Simulation summary

## Sc4InSe6 [P21/m]
r2SCAN meta-GGA results
average DOS within approximately ±0.4 eV of the Fermi level: 0.302 states/eV per atom

## WTa3S7Se [Cm, no. 8], I at the S position (site 6 of 7), 1/21 substitution
r2SCAN meta-GGA results
average DOS within approximately ±0.4 eV of the Fermi level: 0.472 states/eV per atom